Computed values

r²SCAN+rVV10 predicts that one H2 molecule in non-crystalline In₂O₃ (at one cell's bottleneck, in a ring of 4 In and 4 O atoms, centred 1.81 Å from the nearest atom of the undisturbed glass, closest contact H to O 1.89 Å, at the transition state) (remark: a learned potential made the glass; bonds of the glass change; for the intact gas, which may also react with the glass) has an overall charge on the molecule by Bader partitioning of -0.03 e, a molecular bond length of 0.756 Å, a maximum displacement d_max of any glass atom of 0.70 Å and a strain energy E_strain of the host glass of 0.70 eV.

r²SCAN+rVV10 predicts that one H2O molecule in non-crystalline Y₂Si₂O₇ (most stable site in a single supercell, center 2.37 Å from the nearest unperturbed host atom, shortest guest–host distance d(H–O) = 1.75 Å, static) (remark: a learned potential made the glass; for the intact gas, which may also react with the glass) has an overall charge on the molecule by Bader partitioning of -0.02 e, a maximum intramolecular bond distance of 0.990 Å, a maximum displacement d_max of any glass atom of 0.30 Å and a strain energy E_strain of the host glass of 0.34 eV.

r²SCAN+rVV10 predicts that one N2 molecule in non-crystalline MgSiO₃ (most stable site in a single supercell, center 2.3 Å from the nearest unperturbed host atom, shortest guest–host distance d(N–Mg) = 2.39 Å, static) (remark: a learned potential made the glass; bonds of the glass change) has an overall charge on the molecule by Bader partitioning of -0.07 e, a molecular bond length of 1.112 Å, a maximum displacement d_max of any glass atom of 1.41 Å, a strain energy E_strain of the host glass of 0.25 eV and a residual strain energy after gas removal of 0.10 eV.